Crystal; Space group; Theory; Remark; ΔH_f [eV per atom]
TiV₂NbO₈; Cmm2; LAK; doubtful: it includes the strain energy of another functional's geometry; -2.93
Pb2ZrTiO6; P4/mmm; rSCAN; doubtful: it includes the strain energy of another functional's geometry; -2.64
Ti2N2O; Cmc21; WC; doubtful: it includes the strain energy of another functional's geometry; -1.84
Sr₂TiRuO₆; P4/mcc; DFT (PBE); -; -2.50
SnCSi; P3m1; DFT (PBE); doubtful: it includes the strain energy of another functional's geometry; 0.99
ordered GeZr₀.₅Ti₀.₅O₃; Fm3̄m; DFT-LDA; doubtful: it includes the strain energy of another functional's geometry; -2.30
RbCuTiN₂; P4̄m2; DFT (PBEsol); -; -0.60
Nb₂S₅; P2/m; DFT (PBEsol); -; -0.64